Calculated properties

Formula, System, Theory, Remark, Result
interstitial F in amorphous InGaZnO₄ (cooling rate of 270 × 10¹² K/s), "at a site where it rests at charge -1 as a fluoride ion, with F bonded to Zn at 2.05 Å, Ga at 2.16 Å, In at 2.25 Å, Fermi level at the conduction band minimum, against ½F2", HISS, a learned potential made the glass; not checked against measurements; one site in one model, charged-state formation energy (q = -1) -4.53 eV
BNB* on Ru(0001), -, optB88-vdW//rev-vdW-DF2, the same calculation in rev-vdW-DF2 missed its lab check, "formation energy referenced to gas-phase BH₃, NH₃ and H₂ -2.78 eV"
CH₂CHCH₂* on Mo(110), -, optB88-vdW//rev-vdW-DF2, the same calculation in rev-vdW-DF2 missed its lab check, "formation energy (reference species: CH₄(g), H₂(g)) 1.24 eV"
CH₂OH adsorbed on CO-precovered Rh(111) with 6.0 CO per nm², surface cell area 1.01 nm², rev-vdW-DF2, this method missed its lab check on clean surfaces, "formation energy referenced to gas-phase CH₄, H₂O and H₂ 0.63 eV; change in E_ads with respect to the pristine surface (positive = less strongly bound) -0.28 eV"